Calculations on Zr4Fe3Rh (Pmmm, No. 47) with r2SCAN with spin–orbit coupling yield a magnetic anisotropy constant of 0.068 MJ/m³ and a magnetic anisotropy energy of 0.019 meV per magnetic atom.

Calculations on V12IrSi3 (Pmmm, No. 47) with DFT-r2SCAN yield a field gradient Vzz (Ir) of -5.38 ×10²¹ V/m², a field gradient's asymmetry (Ir) of 0.84, a quadrupole coupling size (Ir) of 106 MHz and a highest NQR line (Ir) of 59.0 MHz.

Calculations on orthorhombic BaTiO3(010) on top of orthorhombic GdScO3(001) with r2SCAN+rVV10 yield an interface dipole of 0.08 eV.

Calculations on interstitial Ga in GaAl3O6 (R-3) (in the growth that favours it most) with r2SCAN with HSE06 band edges yield a formation energy with Fermi level at valence band top (charge +3) of -6.37 eV, a formation energy with Fermi level at valence band top (charge +2) of -0.55 eV and a formation energy with Fermi level at valence band top (charge +1) of 4.55 eV.

With r2SCAN+rVV10, we obtain for CH2ClHgN5 (P21/c, No. 14) a field gradient Vzz (Hg) of -53.9 ×10²¹ V/m², a field gradient's asymmetry (Hg) of 0.06, a quadrupole coupling size (Hg) of 504 MHz, a highest NQR line (Hg) of 252 MHz and a field gradient Vzz (C) of 1.83 ×10²¹ V/m².

With DFT-HSE06, we obtain for a tungsten vacancy in 3R-WSe2 (remark: further charges may be stable) a transition level above valence band (-2/-3) of 1.33 eV and a transition level below conduction band (-2/-3) of 0.21 eV.

With DFT-r2SCAN, we obtain for the Mössbauer hyperfine parameters of 197Au in Ba3AuSn3 (C2/m, No. 12) a quadrupole splitting (Au) of 4.10 mm/s, a field gradient Vzz (Au) of 38.5 ×10²¹ V/m² and a field gradient's asymmetry (Au) of 0.13.

With r2SCAN+rVV10, we obtain for ScTe5 (Cmcm, No. 63) a daylight through a 10 nm film of 46 %.

With r2SCAN+rVV10, we obtain for SrAuBi (P63/mmc) a field gradient Vzz (Au) of 29.2 ×10²¹ V/m² and a field gradient's asymmetry (Au) of 0.00.

Calculations on Ag2ScGaSe4 (I-4, No. 82) with r2SCAN+rVV10 yield a rms displacement at 298 K (Ag, c) of 0.235 Å, a rms displacement at 298 K (Ag, perpendicular to c) of 0.225 Å, a rms displacement at 298 K (Sc, c) of 0.130 Å, a rms displacement at 298 K (Sc, perpendicular to c) of 0.145 Å, a rms displacement at 298 K (Ga, c) of 0.139 Å and a rms displacement at 298 K (Ga, perpendicular to c) of 0.138 Å.

With r2SCAN+rVV10 with HSE06 band edges, we obtain for Fm-3m ZrO2(111) on Fm-3m PbS(100) (remark: this method missed its lab check) a conduction offset (film less substrate) of 1.75 eV.

Calculations on an orthorhombic W2C(010)/orthorhombic YAlO3(110) stack with r2SCAN+rVV10 with HSE06 band edges (remark: this method failed a lab check: a barrier's change between two metals on one substrate) yield an electron barrier of 2.56 eV and a hole barrier of 4.79 eV.

Calculations on VMnCo2 (P4/mmm, No. 123) with r2SCAN with spin–orbit coupling yield an orbital moments (spins along c, Mn) of 0.016 μB and an orbital moments (spins along a, Mn) of 0.018 μB.

With r2SCAN with spin–orbit coupling, we obtain for TiVSe4 (P2/m, No. 10) a magnetic anisotropy constant of 0.24 MJ/m³ and a magnetic anisotropy energy of 0.19 meV per magnetic atom.

With DFT-r2SCAN, we obtain for NbV2B4 (Immm) a least unscreened plasma energy over polarisations of 4.62 eV and a lowest plasmon of 23.50 eV.

With DFT-HSE06, we obtain for SrMn2AsN2 (P-1) a calculated least direct gap of 0.78 eV.

With DFT-r2SCAN, we obtain for the complex formed by arsenic at a substitutional site and germanium at a substitutional site in C (Fd-3m, No. 227) a lowest energy found relative to the nearest pair (charge +1, 2.52 Å apart) of -2.16 eV, a lowest energy found relative to the nearest pair (charge +1, 2.95 Å apart) of -2.38 eV and a lowest energy found relative to the nearest pair (charge +1, 3.56 Å apart) of -2.14 eV.

Calculations on Fe3Co4Pt (P4/mmm, No. 123) with DFT-r2SCAN yield a field gradient Vzz (Pt) of 3.11 ×10²¹ V/m² and a field gradient's asymmetry (Pt) of 0.00.

With HSE06 with a spin-orbit shift, we obtain for HfS2 on GeBi2Te4 a calculated lower sheet's gap of 0.532 eV and a calculated upper sheet's gap of 2.007 eV.

Calculations on nitrogen-site sulfur in Hf2ON2 (P1, No. 1) (Wyckoff 1a (0.5, 0.26, 0.03), at the chemical potential limit that most favors the defect) with r2SCAN with HSE06 band edges yield a formation energy with Fermi level in mid gap of 1.85 eV.

With HSE06 with spin–orbit coupling, we obtain for electrons in eta-Ta2N3 (Pnma) a Seebeck coefficient at 300 K (doping 1e+19 per cm³) of 7 μV/K and a Seebeck coefficient at 300 K (doping 1e+20 per cm³) of 7 μV/K.

With DFT-r2SCAN, we obtain for the Mössbauer hyperfine parameters of 197Au in YAuSi (P63/mmc, No. 194) a quadrupole splitting (Au) of 3.73 mm/s, a field gradient Vzz (Au) of 35.2 ×10²¹ V/m² and a field gradient's asymmetry (Au) of 0.00.

With DFT-r2SCAN, we obtain for silicon-site nickel in melt-quenched amorphous La2Si2O7 (site-averaged) (remark: the same calculation in HSE06 failed its lab check; a learned potential made the glass) a transition level above valence band (-1/-2) of 1.92 eV and a transition level above valence band (-2/-3) of 3.55 eV.

Calculations on Ba8PdPt3 (R-3m, No. 166) with r2SCAN+rVV10 yield a field gradient Vzz (Pt) of -3.36 ×10²¹ V/m² and a field gradient's asymmetry (Pt) of 0.25.